DFT results

BeCd5O6 [P3m1]
functional: SevenNet-l3i5 (machine-learned potential)
cell volume per atom: 15.5 A^3/atom

CrPt2Ag [P4/mmm]
functional: DFT-LDA
remark: doubtful: it includes the strain energy of another functional's geometry
ΔEf: -0.11 eV per atom

SnReS4 [P2/m]
functional: DFT-LDA
DOS within ~0.2 eV of EF: 0.642 states/eV per atom

MoGa [Pm-3m]
functional: WC
remark: doubtful: it includes the strain energy of another functional's geometry
ΔEf: 0.15 eV per atom

NpO2F2 [R-3m]
functional: rVV10
cell length a: 4.235 Å
c: 14.88 Å
density: 6.620 g/cm3
nearest-neighbor distance averaged over all atoms: 2.043 Å
shortest center-to-vertex distance in the O coordination polyhedron: 1.774 Å
first-shell O bond distance (max.): 1.774 Å
observed: a = 4.17, c = 15.77 Å (hexagonal), density 6.41 g/cm³ (rhombohedral)

Cu8SF6 [R-3]
functional: SCAN
remark: doubtful: it includes the strain energy of another functional's geometry
ΔEf: -0.98 eV per atom

Mg2SiTe4 [I-42m]
functional: optPBE-vdW
minimum optical phonon frequency ω_min at the Γ point (imaginary modes negative): 47.19 cm^-1

CuTiO3 [P-1]
functional: GGA-PBEsol
maximum spin magnetic moment on a single atom: 0.509 Bohr magnetons